DFT results

According to a mean-field microkinetic model on r2SCAN+rVV10//rev-vdW-DF2 (worse than guessing on published processes), thermal atomic layer deposition of molybdenum on Mo(321) from Mo(η3-allyl)Cp(CO)2 with O₃ as the co-reactant (doses: 10 Pa for 2 s then 100 Pa for 10 s, with 5 s purges) (remark: this model missed its lab check; every site acts as a step edge in the model; the precursor already loosens a ligand as it lands; the model has no sink for the precursor's carbon, so any that stays limits growth; saturation is unsure, as dense layers rebuild the surface; no growth of Mo, with solid MoO2 favoured; that may be false, as this functional puts deposition too far uphill) has a net number of Mo atoms deposited per unit area per cycle at 100 °C of 0.00 atoms/nm².
According to a mean-field microkinetic model on optB88-vdW//rev-vdW-DF2 (worse than guessing on published processes), thermal ALD of MoSi2 on Si-terminated tetragonal MoSi2(112) from MoF5, then Si2H6 (doses: 10 Pa for 2 s then 100 Pa for 10 s, with 5 s purges) (remark: this model missed its lab check; growth from the precursor alone may be false; saturation is unsure, as dense layers rebuild the surface; unlimited, CVD-like growth from an endless supply of gas, off the film's composition; the outcome rests on a by-product's vapour pressure, which is very unsure) has a net number of Mo atoms deposited per unit area per cycle at 200 °C of 640 atoms/nm² and a net number of Si atoms deposited per unit area per cycle at 200 °C of 0.015 atoms/nm².
At the a mean-field microkinetic model on rev-vdW-DF2 (worse than guessing on published processes) level, thermal ALD of Mo3Si on Si-terminated Mo3Si(110) from Mo(C6H6)2, then SiH2Cl2 (doses: 10 Pa for 2 s then 100 Pa for 10 s, with 5 s purges) (remark: this model missed its lab check; the model has no sink for the precursor's carbon, so any that stays limits growth; no growth of Mo3Si, with solid SiC favoured; that may be false, as this functional puts deposition too far uphill; the lack of growth may be false, as a ligand can't leave in the model) shows a net number of Mo atoms deposited per unit area per cycle at 100 °C of 0.00 atoms/nm² and a net number of Si atoms deposited per unit area per cycle at 100 °C of 0.00 atoms/nm².